Simulation summary

At the transition-state theory on HSE06-D3(BJ)//r2SCAN+rVV10 with a ωB97M-V cluster correction level, the etch step H(g) → H (on the site's own Si), with the surface's Si-Si (the named bond) parted, which frees SiH2(OH)2 (the first reaction of H• near the Si-Si back bond of (*Si)SiH(OH)2) on Si(111), with one H on each top Si atom (1.15 nm² cell) (remark: r2SCAN+rVV10 missed its lab check on barriers; another bond may react more easily; semilocal DFT tends to lower or remove radicals' barriers) shows a log10 of the rate of crossing the barrier in s⁻¹ (from the gas at 1 Torr, per free site, 25 °C) of -1.1, a log10 of the rate of crossing the barrier in s⁻¹ (from the gas at 1 Torr, per free site, 250 °C) of 1.4 and a log10 of the rate of crossing the barrier in s⁻¹ (from the gas at 1 Torr, per free site, 600 °C) of 2.7.
At the transition-state theory on RPBE//r2SCAN+rVV10 level, the reaction SiH3CH3(g) → SiH2CH3* + H* (dissociative adsorption) at the two atoms of one dimer (bare Ge and bare Ge) on clean Ge/Si(001)-(2×1) surface with three Ge layers on top (surface cell area 2.36 nm²) (remark: r2SCAN+rVV10 missed its lab check on barriers) shows a log10 of the rate of crossing the barrier in s⁻¹ (from the gas at 1 Torr, per free site, 400 °C) of -4.2, a log10 of the rate of crossing the barrier in s⁻¹ (from the gas at 1 Torr, per free site, 600 °C) of -2.6, a log10 of the rate of crossing the barrier in s⁻¹ (from the gas at 1 Torr, per free site, 800 °C) of -1.5 and a log10 of the rate of crossing the barrier in s⁻¹ (from the gas at 1 Torr, per free site, 1000 °C) of -0.8.